DFT results

orthorhombic Sc<sub>2</sub>Se<sub>3</sub> (scandium(III) selenide) (Pnma, #62), biaxial ε<sub>∥</sub> = -2%, (100) plane | r2SCAN | conduction-band effective mass: 0.50 m_e
tetragonal TaSbV<sub>2</sub>O<sub>10</sub> (P4, #75), +1.6% biaxial strain parallel to (001), zero out-of-plane strain | PBEsol | conduction-band effective mass: 1.15 m_e
Li2TiWF12 (R-3m), (0001) plane strained biaxially by +1.5% | LDA (remark: doubtful) | conduction-band effective mass: 7.47 m_e
Ga<sub>2</sub>In<sub>2</sub>SSe<sub>3</sub>, sheet, under an in-plane biaxial strain of +0.75% | RPBE | conduction-band effective mass: 0.22 m_e
monoclinic Al<sub>4</sub>Ga<sub>2</sub>As<sub>3</sub>Sb<sub>3</sub> (Cm, #8), biaxial ε<sub>∥</sub> = -1.5%, (100) plane | PBEsol | conduction-band effective mass: 0.08 m_e
orthorhombic NaLaZr<sub>2</sub>O<sub>6</sub> (sodium lanthanum zirconium oxide) (Amm2, #38) | PBE (remark: doubtful) | conduction-band effective mass: 0.94 m_e
tetragonal yttrium oxychloride (P4/nmm, #129), biaxial ε<sub>∥</sub> = +3%, (001) plane | PBE | conduction-band effective mass: 0.81 m_e
trigonal SnSi<sub>3</sub>O<sub>8</sub> (P3m1, #156) | r2SCAN+rVV10 | conduction-band effective mass: 0.77 m_e